Simulation summary

Crystal  Symmetry  Theory  Remark  ΔH<sub>mix</sub> relative to Na<sub>3</sub>CaYS<sub>4</sub> (P-43m) and Cu<sub>3</sub>CaYS<sub>4</sub> (P-43m) [meV per atom]
NaCu<sub>2</sub>CaYS<sub>4</sub>  P-42m  PET-OMAD-S (machine-learned potential)  doubtful: the cell and its end members may not have kept one structure  -31.37